When an O atom (bonded to 1 In, 2 Ga and 1 Zn; 3.89 Å from the defect) at interstitial H (charge +1; as a hydroxyl; nearest metals Zn at 2.5 Å, Ga at 2.6 Å, In at 2.6 Å, Zn at 2.9 Å and In at 3.1 Å) in a-InGaZnO₄ model prepared by cooling at 270 K/ps is calculated with r²SCAN (remark: not checked against measurements; a learned potential made the glass; without the cell's charged background, about 0.2 eV higher per unit of positive charge; with the core hole its sign may differ), the initial-state O 1s core-level binding energy shift relative to the O average in the defect-free film is 0.21 eV and the initial-state chemical shift of the O 1s XPS binding energy from the same atom's defect-free value is -0.08 eV.